{"formula": "nitrogen–zinc neutral-atom pair in isolation", "case": "lowest-energy state found, with respect to the isolated atoms", "xc": "scalar-relativistic ωB97M-V", "remark": "not checked against measurements", "pair interaction energy at an interatomic distance of 0.125 Å [eV]": 10068.2, "pair interaction energy at an interatomic distance of 0.15 Å [eV]": 7262.3, "pair interaction energy at an interatomic distance of 0.2 Å [eV]": 4112.2, "pair interaction energy at an interatomic distance of 0.25 Å [eV]": 2554.0, "pair interaction energy at an interatomic distance of 0.3 Å [eV]": 1709.0, "pair interaction energy at an interatomic distance of 0.35 Å [eV]": 1198.8}
{"formula": "an isolated pair of neutral O and Rb atoms", "case": "lowest electronic state found, relative to the separate atoms", "xc": "scalar-relativistic LDA", "remark": "not checked against measurements", "pair interaction energy at an interatomic distance of 0.15 Å [eV]": 9834.9, "pair interaction energy at an interatomic distance of 0.2 Å [eV]": 5717.3, "pair interaction energy at an interatomic distance of 0.25 Å [eV]": 3678.9, "pair interaction energy at an interatomic distance of 0.3 Å [eV]": 2433.2, "pair interaction energy at an interatomic distance of 0.35 Å [eV]": 1658.1, "pair interaction energy at an interatomic distance of 0.4 Å [eV]": 1165.1}